Calculated properties

LiInI4O12, iodine-site germanium (site 2 of 2) in a sheet, 1 out of 8 by HISS (remark: doubtful) => VBM depth below vacuum 8.4 eV